crystal & symmetry & theory & enthalpy of formation [eV atom⁻¹] \\
\hline
Pt5ZnGa2 & Cmmm & r2SCAN & -0.6 \\